compound & symmetry & case & experiment & theory & remark & result \\
\hline
AsGa & P6_3/mmc & - & AsGa (F-43m): formation enthalpy = -0.368 eV/atom (298 K) & WC & doubtful: it includes the strain energy of another functional's geometry & heat of formation -0.03 eV atom⁻¹ \\
Mo4PtRh3 & Cmm2 & - & - & PET-OMat-S (machine-learned potential) & without LO-TO splitting & highest Γ-point phonon frequency 240 cm^-1 \\
Cd2S4TeZn3 & R3m & - & - & DFT-LDA & - & theoretical Eg 0.00 eV \\
Ca2Pt3Cu & R-3m & - & - & hybrid DFT (HSE06) & - & heat of formation -0.88 eV atom⁻¹ \\
FO3SSb & P2_1/m & - & - & SevenNet-l3i5 (machine-learned potential) & - & lowest q = 0 optical phonon frequency ν_opt (minus sign if imaginary) 41.17 cm^-1 \\
MoSTe7Zr3 & P3m1 & - & - & hybrid DFT (HSE06) & - & electronic density of states near the Fermi level (within about 0.4 eV) 0.284 states/eV per atom \\
BeHgMgS3 & Imm2 & -3% biaxial strain in the (001) plane & - & DFT (PBEsol) & without LO-TO splitting & highest Γ-point phonon frequency 555 cm^-1 \\
HgO6Ti2Zn & R3 & -1.2% uniaxial strain along [0001] & - & DFT (r2SCAN) & - & mean atomic volume 11.1 Å³ per atom \\